r2SCAN run on AlAu2Cu6 in C2/m, monoclinic finished: 450 nm reflectance = 55 %, 550 nm reflectance = 69 %, 633 nm reflectance = 78 %, 650 nm reflectance = 79 %